* thorium nitride fluoride (ThNF) [R-3m], Nb<sub>Th</sub>: r2SCAN with HSE06 band edges (remark: further charges may be stable) zero phonon line (hole capture at charge 0) 2.49 eV, relaxation energy (hole capture at charge 0) 0.72 eV, mean phonon energy (hole capture at charge 0) 75 meV, lower bound on the Huang Rhys factor (hole capture at charge 0) 9.6, classical barrier to nonradiative capture (hole capture at charge 0) 1.09 eV, emission peak if radiative (hole capture at charge 0) 1.77 eV
* SnCdCu<sub>2</sub>Se<sub>3</sub>S [Cm], Se<sub>S</sub>, under the most favorable growth conditions for the defect: r2SCAN with HSE06 band edges formation energy with Fermi level at valence band top (charge 0) -0.06 eV
* AlZnAsSe [R3m], Al<sub>Zn</sub>: r2SCAN with HSE06 band edges transition level above valence band (+1/0) 2.40 eV, transition level below conduction band (+1/0) 0.02 eV
* Zn<sub>4</sub>SeS<sub>3</sub> [P-43m], (100) surface plane, a half layer of Zn termination above SeS, from the bulk band edges: r²SCAN ionization potential 5.8 eV
* Zn<sub>2</sub>MgTe<sub>3</sub> [Cc], Zn<sub>Te</sub>, at (0.37, 0.24, 0.63), Wyckoff 4a: HSE transition level above valence band (-1/-2) 2.13 eV, transition level below conduction band (-1/-2) 0.46 eV
* Sr<sub>1.125</sub>Ca<sub>1.875</sub>SiO [Pnma], random solid solution: HSE (remark: The cell didn't keep the structure that is given, since the atoms of one kind of site moved 0.30 Å together, so its values are those of a distorted form) calculated band gap 0.6 eV
* InCo<sub>2</sub>Ho [Pmma], (001) surface plane, In termination above Ho: r²SCAN tensile surface stress averaged over directions 0.7 N/m
* NiMg<sub>2</sub>O<sub>3</sub> [C2/m], (131) surface plane, NiMg2O3 termination above NiMg2O3: r2SCAN+U outer atoms move out from slab middle (O) 0.02 Å, outer atoms move out from slab middle (Mg) -0.02 Å, outer atoms move out from slab middle (Ni) -0.04 Å
* scandium(III) selenide (Sc<sub>2</sub>Se<sub>3</sub>) [C2/m], As<sub>Se</sub>, 8j, frac. coords. 0.25 0.34 0.76: DD-RSH-CAM transition level above valence band (0/-1) 0.59 eV, transition level below conduction band (0/-1) 1.05 eV
* ZnMnSiO4 [Cmcm], (110) surface, ending in half a plane of Mn over 3 O: r2SCAN+U tensile surface stress averaged over directions -1.4 N/m
* HgCd3Se4 [P-43m], (100) surface, ending in Cd (out of HgCd) over 2 Se, from the bulk band edges: r2SCAN+rVV10 electron affinity 5.0 eV
* Y<sub>3</sub>LaO<sub>6</sub> [C2], Zr<sub>La</sub>, 2a site at x = 0, y = 0, z = 0, growth conditions giving the lowest defect formation energy: r2SCAN with HSE06 band edges (remark: further charges may be stable) formation energy with Fermi level in mid gap -1.45 eV
* zinc-blende gallium arsenide, nearest-neighbor Cu<sub>Ga</sub>–Ga<sub>As</sub> pair: HSE (remark: Cu_Ga–Ga_As can rearrange into a lower defect) binding energy (positive if they attract) (Cu_Ga(-1) + Ga_As(+1) → Cu_Ga–Ga_As(0)) 1.54 eV, binding energy (positive if they attract) (Cu_Ga(-1) + Ga_As(0) → Cu_Ga–Ga_As(-1)) 1.27 eV, binding energy (positive if they attract) (Cu_Ga(-1) + Ga_As(-1) → Cu_Ga–Ga_As(-2)) 1.09 eV
* CdBiS<sub>2</sub>Br [C2/m], Pb<sub>Bi</sub>, under the most favorable growth conditions for the defect: r2SCAN with HSE06 band edges (remark: further charges may be stable) formation energy with Fermi level at valence band top (charge +1) 0.96 eV, formation energy with Fermi level at valence band top (charge -1) 1.76 eV
* cubic perovskite calcium titanate, (100) surface plane, TiO<sub>2</sub> termination above CaO, from the bulk band edges: r²SCAN ionization potential 5.9 eV
* Ruddlesden-Popper Sr2SnO4 [I4/mmm], self-trapped hole: r²SCAN trapping energy 0.68 eV, level above valence band 2.03 eV, distortion energy 1.35 eV, hopping barrier 0.06 eV